Calculated properties

Q: What does transition-state theory on rev-vdW-DF2 on r2SCAN+rVV10 geometries give for one HF molecule in hydrogenated amorphous silicon carbonitride (a-SiCN:H, 21 at.% H, Si46N32C26H28 cell) (remark: not checked against measurements; the glass is a bond-switching model; may hold only below about 10^-1 Pa; for the intact gas, which may also react with the glass; may be too low, as a cell with no path isn't counted; uncertain by an order of magnitude or more; a real film may be far more permeable; in some cells the gas reacts beyond the saddle, or one of the path's saddles is unconfirmed, so the barrier may be too low)?
A: The lg P at 25 °C (permeability P in mol/(m·s·Pa), dilute permeant, median over 3 cells) is -23.9.

Task: estimate the r²SCAN result for an interstitially incorporated O2 molecule in underdense amorphous InGaZnO4 (density 4.75 g cm⁻³) (at a site beside a void where it rests at charge 0 as a triplet O2 molecule, with O bonded to no metal, and O bonded to Zn at 2.49 Å) (remark: a learned potential made the glass; not checked against measurements, and a related check on crystals missed; one site in one model).
Answer: Ec − ε(0/2-) 0.08 eV, Ec − ε(0/-) 0.39 eV and Ec − ε(-/2-) -0.23 eV

Task: estimate the transition-state theory on rev-vdW-DF2//r2SCAN+rVV10 result for the reaction NH2* + aniline → NHPh* + NH3 on aminated m-HfO2(001) with 3.8 bridging NH2/nm² and 3.8 bridging OH/nm² (1.06 nm² cell, gas at 10 Pa) (remark: this method missed its lab check on sticking probabilities; the slab has a lower form).
Answer: activation energy for reaction out of the adsorbed state from the Arrhenius equation at 250 °C 0.73 eV, log k (base 10, k in s⁻¹) for the surface reaction from the adsorbed state at 250 °C 5.9, log10 of the reverse rate constant in s⁻¹ at 250 °C 12.5 and lg of the reactive collision probability at the surface at 250 °C -5.1

Q: What does HSE give for Cu on Zr's site in monoclinic ZrO2 (P21/c) (charge -2, spin 1/2, about C1 symmetry, nucleus: Cu with 4 O at 1.91 to 2.10 Å, part of the defect and with the most spin) (remark: transition-metal guests' couplings missed their lab check; much of the isotropic part may be the PAW potential's error; the orbital term is left out, and may be large)?
A: The ⁶³Cu principal hyperfine coupling constant (smallest in magnitude) is -2.57 MHz, the middle-magnitude principal ⁶³Cu HFCC is -44.6 MHz, the ⁶³Cu principal hyperfine coupling constant (largest in magnitude) is -886 MHz and the core-polarization contribution to the isotropic hyperfine coupling constant of ⁶³Cu is -232 MHz.